Within PET-OMat-S (machine-learned potential), EuCdSTe (R3m) is found to have an E_form of -1.11 eV/atom.
Within DFT-PBEsol, B3AlN2P2 (P3m1) is found to have an E_form of -0.51 eV/atom.
Within SevenNet-0 (machine-learned potential), Mn2FePt9 (P4/mmm) is found to have an E_form of -0.26 eV/atom.
Within DFT-PBE, LaPd2Ge2 (I4/mmm) (remark: doubtful: it includes the strain energy of another functional's geometry) is found to have an E_form of -0.83 eV/atom.
As measured, GaN (P63mc) has a formation enthalpy of -160 kJ/mol. Within DFT-PBEsol, wurtzite GaN (P63mc) is found to have an E_form of -0.61 eV/atom.
Within DFT-PBE, Mn2AlO4 (Imma) is found to have an E_form of -1.98 eV/atom.
Within PET-OMat-S (machine-learned potential), ScB2N3 (P3m1) is found to have an E_form of -0.70 eV/atom.
Within DFT-PBEsol, Cs2SnPbI6 (P4/m) is found to have an E_form of -1.15 eV/atom.